Al2Mn7O6 [C2/m] by r²SCAN -> avg. NN distance at the Al site (10 neighbors) 2.800 angstrom